According to HSE06 on r2SCAN geometries, an In atom (bonded to 5 O; to 6 O without the defect; 2.65 Å from the defect) at an O vacancy holding one H (charge +1; as H on metal; the missing O was bonded to 2 In and 2 Zn; nearest metals In at 2.0 Å, Zn at 2.2 Å, Zn at 2.2 Å, In at 2.6 Å and Zn at 3.2 Å) in am-InGaZnO4 (remark: such values missed their lab check, which had only other elements; a learned potential made the glass) has a quadrupole coupling C_Q of ¹¹⁵In of 186 MHz. According to LAK on r2SCAN geometries, an In atom (bonded to 5 O; to 6 O without the defect; 2.60 Å from the defect) at interstitial H (charge -1; as H on metal; nearest metals Zn at 1.7 Å, In at 1.9 Å, In at 2.6 Å, Zn at 2.7 Å and In at 3.0 Å) in amorphous oxide with a metal composition of In:Ga:Zn = 2:1:1 (remark: such values missed their lab check, which had only other elements; a learned potential made the glass; usually not the lowest form at this charge) has a quadrupole coupling C_Q of ¹¹⁵In of -257 MHz. According to DFT (r2SCAN), an In atom (bonded to 6 O; 3.25 Å from the defect) at interstitial H (charge +1; as a hydroxyl; nearest metals In at 2.5 Å, In at 2.6 Å, In at 2.8 Å, In at 2.9 Å and In at 2.9 Å) in amorphous In-Ga-O with In:Ga = 3:1 (remark: such values missed their lab check, which had only other elements; a learned potential made the glass) has a quadrupole coupling C_Q of ¹¹⁵In of 178 MHz and a field-gradient asymmetry η of 0.67. According to LAK on r2SCAN geometries, an In atom (bonded to 6 O; 3.62 Å from the defect) at an O vacancy holding two H (charge +2; as one H on metal and a hydroxyl; the missing O was bonded to 4 In; nearest metals In at 2.0 Å, In at 2.1 Å, In at 2.7 Å, In at 2.8 Å and In at 3.8 Å) in am-In2O3 (remark: such values missed their lab check, which had only other elements; a learned potential made the glass) has a quadrupole coupling C_Q of ¹¹⁵In of -128 MHz. According to DFT (r2SCAN), an In atom (bonded to 6 O; 3.93 Å from the defect) at interstitial H (charge -1; as H on metal; nearest metals In at 1.9 Å, In at 1.9 Å, In at 2.1 Å, In at 3.0 Å and In at 3.2 Å) in amorphous In-Zn-O with In:Zn = 5:1 (remark: such values missed their lab check, which had only other elements; a learned potential made the glass; usually not the lowest form at this charge) has a quadrupole coupling C_Q of ¹¹⁵In of 202 MHz and a field-gradient asymmetry η of 0.89. At the HSE06 on r2SCAN geometries level, an In atom (bonded to 6 O; 3.39 Å from the defect) at interstitial H (charge +1; as a hydroxyl; nearest metals In at 2.5 Å, In at 2.7 Å, Ga at 2.7 Å, In at 2.8 Å and In at 2.9 Å) in amorphous oxide with a metal composition of In:Ga:Zn = 10:1:1 (remark: such values missed their lab check, which had only other elements; a learned potential made the glass; includes a lasting rearrangement of the glass) shows a quadrupole coupling C_Q of ¹¹⁵In of -131 MHz. At the r2SCAN with semicore states level, an In atom (bonded to 6 O at 2.06 to 2.39 Å) in amorphous oxide with a metal composition of In:Ga:Zn = 2:2:1 (no defects, quench #4) (remark: such values missed their lab check, which had only other elements; a learned potential made the glass) shows a quadrupole coupling C_Q of ¹¹⁵In of 286 MHz. According to HSE06 on r2SCAN geometries, an In atom (bonded to 6 O at 2.14 to 2.32 Å) in amorphous oxide with a metal composition of In:Ga:Zn = 2:1:3 (no defects, quench #1) (remark: such values missed their lab check, which had only other elements; a learned potential made the glass) has a quadrupole coupling C_Q of ¹¹⁵In of -167 MHz. At the LAK on r2SCAN geometries level, an In atom (with a share of the trapped electrons; neighbours O at 2.12, 2.33 and 2.40 Å; H at 2.43 Å; nearest metal In at 2.84 Å; 1.89 Å from the defect) at an O vacancy holding one H (charge -1; as H on metal; the missing O was bonded to 3 In and 1 Zn; nearest metals In at 1.9 Å, Zn at 2.3 Å, In at 2.3 Å, In at 2.5 Å and In at 3.7 Å) in amorphous In-Ga-Zn oxide (In:Ga:Zn = 5:1:3) (remark: such values missed their lab check, which had only other elements; a learned potential made the glass; it may ionize in a larger cell; metals trap two of the electrons, and in HSE06 such forms are almost never as stable as charge +1) shows a quadrupole coupling C_Q of ¹¹⁵In of -420 MHz and a field-gradient asymmetry η of 0.55. At the LAK on r2SCAN geometries level, an In atom (bonded to 4 O and 1 H; to 5 O without the defect; 2.22 Å from the defect) at an O vacancy holding two H (charge 0; as two H on metals; the missing O was bonded to 4 In; nearest metals In at 2.1 Å, In at 2.2 Å, In at 2.7 Å, In at 3.0 Å and In at 3.5 Å) in amorphous In-Zn oxide (In:Zn = 2:1) (remark: such values missed their lab check, which had only other elements; a learned potential made the glass; the structure isn't a minimum in HSE06) shows a quadrupole coupling C_Q of ¹¹⁵In of 184 MHz. At the LAK on r2SCAN geometries level, an In atom (bonded to 6 O; 3.39 Å from the defect) at an O vacancy (charge +2; the missing O was bonded to 4 In; nearest metals In at 2.4 Å, Ga at 2.4 Å, In at 2.6 Å, In at 2.7 Å and In at 2.7 Å) in amorphous oxide with a metal composition of In:Ga:Zn = 3:1:1 (remark: such values missed their lab check, which had only other elements; a learned potential made the glass; the structure isn't a minimum in HSE06) shows a quadrupole coupling C_Q of ¹¹⁵In of 173 MHz. At the LAK on r2SCAN geometries level, an In atom (bonded to 6 O; 3.51 Å from the defect) at an O vacancy holding one H (charge -1; as H on metal; the missing O was bonded to 1 In and 3 Ga; nearest metals Ga at 1.5 Å, Ga at 2.1 Å, Ga at 2.1 Å, In at 2.3 Å and In at 3.5 Å) in amorphous In-Ga-O with In:Ga = 1:5 (remark: such values missed their lab check, which had only other elements; a learned potential made the glass; metals trap two of the electrons, and in HSE06 such forms are almost never as stable as charge +1; the sign means little, as η is near 1) shows a quadrupole coupling C_Q of ¹¹⁵In of -147 MHz. According to HSE06 on r2SCAN geometries, an In atom (bonded to 6 O; 2.46 Å from the defect) at interstitial H (charge -1; as a hydroxyl; nearest metals In at 2.3 Å, Zn at 2.4 Å, In at 2.5 Å, Zn at 2.5 Å and In at 2.7 Å) in amorphous oxide with a metal composition of In:Ga:Zn = 4:1:1 (remark: such values missed their lab check, which had only other elements; a learned potential made the glass; it may ionize in a larger cell; metals trap two of the electrons, and in HSE06 such forms are almost never as stable as charge +1) has a quadrupole coupling C_Q of ¹¹⁵In of 275 MHz. At the HSE06 on r2SCAN geometries level, an In atom (bonded to 6 O at 2.08 to 2.33 Å) in amorphous In-Ga oxide (In:Ga = 1:1) (defect-free, quenched sample 4) (remark: such values missed their lab check, which had only other elements; a learned potential made the glass) shows a quadrupole coupling C_Q of ¹¹⁵In of -175 MHz. According to HSE06 on r2SCAN geometries, an In atom (bonded to 6 O; 3.80 Å from the defect) at an O vacancy holding two H (charge +2; as one H on metal and a hydroxyl; the missing O was bonded to 2 In, 1 Ga and 1 Zn; nearest metals In at 2.0 Å, In at 2.2 Å, Ga at 2.2 Å, Zn at 2.9 Å and Ga at 3.4 Å) in amorphous oxide with a metal composition of In:Ga:Zn = 3:1:2 (remark: such values missed their lab check, which had only other elements; a learned potential made the glass; the sign means little, as η is near 1) has a quadrupole coupling C_Q of ¹¹⁵In of 400 MHz.